DFT results

According to r²SCAN with semicore states, the 12 Zn atoms in amorphous gallium zinc oxide with an atomic Ga:Zn ratio of 5:1 (defect-free, quenched sample 6) (remark: such values missed their lab check; a learned potential made the glass) has an average absolute nuclear quadrupole coupling constant C_Q of ⁶⁷Zn across all sites of 20.5 MHz, a mean abs(C_Q) of ⁶⁷Zn (6 sites, Zn–O CN = 4) of 17.8 MHz and a mean abs(C_Q) of ⁶⁷Zn (4 sites, Zn–O CN = 5) of 22.2 MHz.
At the r²SCAN-D4//ωB97X-D3(BJ) level, the gas-phase dissociation LaH(NEtMe)2 → La(NEtMe)2 + H (remark: not checked against measurements) shows a ΔE_diss(0 K) of 2.85 eV.
At the r²SCAN with HSE06 band edges level, a Cd_Zr center in orthorhombic PbZrO3 (with the pure elements as reservoirs) (remark: not checked against measurements) shows a defect formation energy at mid-gap of 7.32 eV and a lowest-formation-energy charge state at midgap of -2 e.
At the r²SCAN on r²SCAN+rVV10 geometries level, a surface O atom (bonded to H and Si, and to In of the adsorbate; donating an H bond to O; 0.1 Å below the adsorbate-free surface's top heavy atom) beside intact adsorbed InBr3 on α-cristobalite SiO2(101) with 4.9 single silanols per nm² (coverage 0.61 per nm²) shows a ground-state Bader charge of O of -1.48 e and a Q_Bader of O (final state, incl. core-hole charge) of -0.91 e.
According to DD-PBE0 on HSE06 geometries, As_N–Zn_Ga in wurtzite GaN (charge 0, spin 1/2, about Cs symmetry, nucleus: Ga with 4 N at 1.93 to 1.95 Å, 5.0 Å from the atom with the most spin, mean of 2 alike) has a C_Q(⁶⁹Ga) of -5.30 MHz and a spin-up minus spin-down electron count in the atom's Voronoi cell of 0.003 electrons.
At the DFT-r2SCAN level, an O atom (bonded to 2 In and 1 Ga; 2.30 Å from the defect) at interstitial H (charge +1; as a hydroxyl; nearest metals Ga at 2.4 Å, In at 2.6 Å, Ga at 3.1 Å, Ga at 3.2 Å and In at 3.2 Å) in amorphous indium gallium oxide with an atomic In:Ga ratio of 1:2 (remark: such values missed their lab check; a learned potential made the glass; includes a lasting rearrangement of the glass) shows an electric quadrupole coupling constant C_Q of the O-17 nucleus of 5.61 MHz and an electric-field-gradient (EFG) asymmetry η of 0.44.
At the DFT-r2SCAN level, a Sn_Rh center in RhAl [Pm-3m, cubic] (rich limits set by the pure elements or spontaneous vacancies, ignoring other compounds) (remark: not checked against measurements; may not be converged with the cell's size) shows a solution energy of Sn under Rh-rich conditions, relative to bulk Sn of 4.92 eV and a solution energy of Sn under Al-rich conditions, relative to bulk Sn of 3.14 eV.
According to LDA on r²SCAN+rVV10 geometries, a ferroelectric o-phase (Pca21) Hf0.5Zr0.5O2 (001) layer between two grounded W (110) contacts (8 cation planes thick, ordered alloy, bcc W strained to fit the film, abrupt single-domain model, polarization counted from cubic fluorite, with Ru in place of the metal of the electrode's first plane at its top interface, polarized toward the top interface) (remark: the same calculation in HSE06 missed its lab check; an electrode reconstructed) has a φ_Bn at the interface where P points from the electrode into the film of 1.30 eV, an electron SBH at the interface on the head side of the polarization vector of 2.12 eV, a p-type Schottky barrier with polarisation pointing away from the interface of 2.71 eV and a hole Schottky barrier height with polarization pointing toward the interface of 1.89 eV.
At the rev-vdW-DF2 level, the band of the Ge-H stretch of GeH bonded to three Ge (one mode per cell) at the reacting site after the step SiH2Cl2(g) → SiHCl2* + H* (at the two atoms of one dimer (bare Ge and bare Ge)) on clean Ge(001)-(2×1) surface (2.6 nm² cell) (remark: the product may have lower forms) shows an avg. bond length (stretching bonds) of 1.561 Å.
According to TASK, interstitial-type H defect near the boundary of non-crystalline La2O3 on non-crystalline SiO2 (1.8 Å into the amorphous La2O3 from interface 2, bonded to 1 O at charge +1, bonded to 3 La at charge -1) (remark: one site in one model; includes a wider rearrangement of the stack; the H stays a proton, with its electrons on the stack's own atoms; not converged with the cell's size; the same calculation in HSE06 missed its lab check) has a U_eff = E(q+1) + E(q−1) − 2E(q) at q = 0 of -2.78 eV.
At the BEEF-vdW on rev-vdW-DF2 geometries level, an ordered monolayer of the phosphonic acid C10H6F17O3P (R-PO(OH)2 → RPO3H* + H*, R = 1H,1H,2H,2H-perfluorodecyl, H* on a surface anion) on adsorbate-free hexagonal-phase La2O3(0001) (2.49 molecules per nm², 1 per cell) (remark: this kind of calculation missed its lab check; such changes were mostly too negative; protons moved, so the layer isn't quite the equation's product; includes a rearrangement of the surface) shows a WF shift vs. uncoated substrate (flat-band vacuum-level step) of -0.18 eV.
At the DFT-r2SCAN level, an O atom (bonded to 2 In, 1 Ga and 1 Zn; 2.95 Å from the defect) at an O vacancy holding one H (charge -1; as H on metal; the missing O was bonded to 1 In, 1 Ga and 2 Zn; nearest metals In at 1.7 Å, Zn at 2.1 Å, Zn at 2.2 Å, Ga at 2.6 Å and Ga at 3.5 Å) in amorphous indium gallium zinc oxide with an atomic ratio of In:Ga:Zn = 1:1:2 (remark: not checked against measurements; a learned potential made the glass; metals trap two of the electrons, and in HSE06 such forms are almost never as stable as charge +1; without the cell's charged background, about 0.2 eV higher per unit of positive charge; with the core hole its sign may differ) shows an O 1s BE shift (initial state only) vs. mean O BE of the defect-free film of 0.32 eV and an initial-state O 1s core-level binding energy shift relative to the same atom in the defect-free structure of 0.03 eV.
At the PBE0-D3(BJ)//ωB97X-D3(BJ) level, gaseous Cr(C2Me2)(CO)4⁺ (doublet, cation of: (2-butyne)tetracarbonylchromium) shows an electronic energy of the quartet relative to the doublet of 0.45 eV.
According to DFT-HSE06, Si on Ga's site near the interface of Si3N4 on the polar faces of GaN (1.5 Å into the GaN from interface 2, the N face, (000-1), of GaN against Si3N4, at a site bonded to 4 N) (remark: one site in one model; one charge is only metastable; this method missed its lab check) has an E_t − E_v (+1/-1), GaN of 4.57 eV, an E_c − E(+1/-1), GaN of -1.36 eV, a +1/-1 trap level above the valence band edge of amorphous Si3N4 of 4.29 eV and a trap depth below the conduction band of amorphous Si3N4, +1/-1 transition of 0.15 eV.
According to DFT (LDA), Ce-alloyed polar Pca2₁ HfO2 with Ce on 12.5% of cation sites (clamped to the polar phase's (111) plane at +2% biaxial strain, in its own lowest orientation, one quasi-random Hf28Ce4O64 cell) (remark: not checked against measurements) has a shortest axis of the pseudocubic unit cell of 5.077 Å, a b_pc (a_pc ≤ b_pc ≤ c_pc) of 5.095 Å and a largest pseudocubic lattice parameter of 5.259 Å.
At the DFT-HSE06 level, a K_Ga center in monoclinic Ga2O3 (charge +1, spin 3/2, on the Ga site with 4 O at a mean 1.84 Å, about C1 symmetry, nucleus: Ga with 6 O at 1.88 to 2.11 Å, 5.07 Å from the atom with the most spin) (remark: a lower, rearranged state exists; the isotropic part lacks core polarization) shows an isotropic hyperfine parameter a(⁶⁹Ga) of -32.5 MHz and an anisotropic part (A∥ − a_iso)/2 of the ⁶⁹Ga hyperfine interaction of -0.58 MHz.
At the DFT-r2SCAN level, an interstitial Ti solute atom in organically modified silicate glass (SiCOH) with two methyl groups to every three Si (charge 0, mean over cells' lowest sites) (remark: this method missed its lab check; the glass is a bond-switching model) shows a nearest-neighbor distance of Ti of 1.85 Å.
At the RPBE on rescaled rev-vdW-DF2 geometries level, Hf substituted for one Si atom 2.7 Å below the Si-terminated hexagonal MoSi2(10-11) surface (remark: the same calculation in rev-vdW-DF2 missed its lab check on pure metals) shows an energy to replace one silicon atom with hafnium using the elemental solids as reservoirs of 1.03 eV and an E_seg (vs. equivalent site 4.5 Å deep, negative when this site is preferred) of -0.42 eV.
According to DFT-PBEsol, one Pd adatom on H/Si(100)-(2×1) with H–Si–Si–H dimers (remark: the same calculation in r2SCAN+rVV10 missed its lab check on metal adatoms; the adatom is metastable, as it's lower once it enters or rearranges the surface) has an E_ads (vs. isolated atom, negative = bound) of -3.784 eV.
At the RPBE level, grain boundary diffusion of Br along the Σ5 (310)[001] symmetric tilt grain boundary in fcc Rh (remark: the same calculation in r2SCAN missed its lab check) shows a migration energy of the Br–vacancy pair on Rh sites along [001] of 1.47 eV, a migration energy of the Br–vacancy pair on Rh sites along [1-30] of 1.48 eV, a Br interstitial/interstitialcy migration energy, [001] direction of 0.91 eV and a Br interstitial/interstitialcy migration energy, [1-30] direction of 0.84 eV.
According to DFT-r2SCAN, a Ga atom (bonded to 4 O; 2.42 Å from the defect) at an O vacancy holding two H (charge +2; as one H on metal and a hydroxyl; the missing O was bonded to 2 Ga and 2 Zn; nearest metals Ga at 1.9 Å, Zn at 1.9 Å, Ga at 2.4 Å, Zn at 2.5 Å and Zn at 3.3 Å) in amorphous Ga-Zn oxide (Ga:Zn = 2:1) (remark: not checked against measurements; a learned potential made the glass; without the cell's charged background, about 0.2 eV higher per unit of positive charge; with the core hole its sign may differ) has a Ga 1s BE shift (initial state only) vs. mean Ga BE of the defect-free film of 0.49 eV and an initial-state Ga 1s core-level binding energy shift relative to the same atom in the defect-free structure of 0.36 eV.
According to optB86b-vdW on r²SCAN geometries, a Ni_Sc center in ScAl [Pm-3m, cubic] (remark: not checked against measurements; may not be converged with the cell's size) has a solution energy of Ni relative to bulk Ni and bulk Sc of 0.34 eV.
According to DFT-r2SCAN, an O atom (neighbours Ga at 1.86 Å (which has 4 O), Ga at 1.93 Å (5 O), In at 2.24 Å (6 O); 2.55 Å from the defect) at interstitial H (charge -1; as H on metal; nearest metals Ga at 1.7 Å, Zn at 1.7 Å, Ga at 2.5 Å, In at 3.5 Å and In at 3.6 Å) in amorphous indium gallium zinc oxide with an atomic ratio of In:Ga:Zn = 2:3:1 (remark: such values missed their lab check; a learned potential made the glass; usually not the lowest form at this charge; includes a lasting rearrangement of the glass) has an electric quadrupole coupling constant C_Q of the O-17 nucleus of 3.43 MHz and an electric-field-gradient (EFG) asymmetry η of 0.63.
According to LAK on r²SCAN geometries, a Ga atom (bonded to 4 O; 2.81 Å from the defect) at an O vacancy holding two H (charge +2; as one H on metal and a hydroxyl; the missing O was bonded to 3 Ga; nearest metals Ga at 1.5 Å, Zn at 2.9 Å, Ga at 3.0 Å, Ga at 3.0 Å and Ga at 3.0 Å) in amorphous indium gallium zinc oxide with an atomic ratio of In:Ga:Zn = 1:4:1 (remark: such values missed their lab check; a learned potential made the glass; includes a lasting rearrangement of the glass) has a ⁷¹Ga quadrupole coupling C_Q (eQV_zz/h) of 17.3 MHz.
According to DFT-r2SCAN, N at the coincidence interface of Cu(111) with Al-terminated wurtzite AlN(0001) (one solute atom per 0.72 nm², matched at 13:9 surface cells, rotated by 13.9°, AlN strained by -2.2% and -2.2%) (remark: not checked against measurements; an idealized interface, with no sites tried inside the AlN; the conductor would break within itself first) has a free-surface segregation energy from an interstitial site in bulk Cu (negative if bound), solute on the Cu fracture surface of -0.66 eV.
At the DD-r²SCAN level, N_O–Ti_Mg in rock-salt MgO (in its lowest form at each charge) (remark: not checked against measurements) shows a defect relaxation volume in charge state +1 at E_F = E_VBM of 2.8 Å³, a relaxation volume in charge state +1 with the Fermi level at the conduction band minimum of 13.2 Å³, a biaxial strain coefficient of the formation energy ((001) plane, tensile strain positive) in charge state +1, Fermi energy at the valence-band maximum of -44 meV/% and a slope of defect formation energy vs. tensile strain, uniaxial stress along [110], charge +1, Fermi level at the valence band edge of -21 meV/%.
According to r²SCAN-D4/SMD//B3LYP-D4, the aqueous SiH(SiH3)F-SiH3 + H2O reaction assisted by NH3 (Si–Si cleavage in a cluster model of silicon) (3 further explicit waters, etchant at 1 mol/L, an alternative to the lowest path found, associative path) (remark: this method missed its lab check) has a Gibbs energy of activation at 25 °C taken as the largest increase from the reactants or any preceding minimum of 38.8 kJ/mol.
At the DFT-HSE06 level, a Si vacancy containing 2 H atoms close to the interface between Si3N4 and the underlying Si(001) (1.2 Å into the Si from interface 1) (remark: one site in one model; includes a wider rearrangement of the stack; the carrier is trapped on other atoms nearby; not checked against measurements) shows a passivation energy gain relative to 2 free H atoms (positive = bound), for charge -1 both with and without the added atoms of 4.99 eV, a passivation energy gain relative to 2 free H atoms (positive = bound), for charge -2 both with and without the added atoms of 4.49 eV, a binding energy relative to 2 free H atoms (positive if bound), Fermi level at mid-gap of Si of 6.49 eV and a binding energy vs. 2 free H atoms (bound if > 0), Fermi energy at the conduction-band minimum of Si of 5.82 eV.
According to r²SCAN on r²SCAN+rVV10 geometries, intact adsorbed Pt(MeCp)Me3 on hydroxylated monoclinic ZrO2 (-111) facet with 4.5 μ-OH groups per nm² (coverage 0.75 per nm²) has a vacuum-level shift upon adsorption (vs. the adsorbate-free surface) of 0.01 eV.
At the ωB97M-V//ωB97X-D3(BJ) level, the pre-reactive complex for gas-phase ligand exchange between ReF6 and AlH3 to form ReHF5 and AlH2F (doublet) (remark: not checked against measurements; strong spin-orbit coupling is left out) shows a H_rel (298 K, separated reactants as zero) of -22.9 kJ/mol.
At the PBEsol ΔSCF on r²SCAN+rVV10 geometries level, a C atom (bonded to 3 H and N; one of 6 alike) of intact adsorbed SiH(NMe2)3 on distorted cubic TaN(100) without adsorbates (coverage 0.65 per nm²) (remark: not checked against measurements; the thin slab distorts; the surface is metastable, as it has a lower form; the slab is probably too thin, so it may be 0.4 eV off; the hole is probably overscreened in this small cell; a charge-transfer final state, so the main line may lie higher) shows a chemical shift ΔE_b of the C 1s core level, vacuum-referenced by adding the adsorbate-free surface's work function, relative to C bound to 3 H and N in an isolated HSi(NMe2)3 molecule of -0.69 eV.
According to r²SCAN+rVV10, a (110) superlattice of perovskite SrTiO3 and CaTiO3 (2 and 2 cation planes in turn, stress-free, space group P-1) (remark: not checked against measurements) has a ⟨Sr–X⟩ bond length of 2.668 Å, a shortest bond distance involving strontium of 2.476 Å, an effective coordination number of Sr of 10.2, a greatest distance of any Sr atom from its ideal site of 0.08 Å, a ⟨Ca–X⟩ bond length of 2.535 Å and a shortest bond distance involving calcium of 2.362 Å.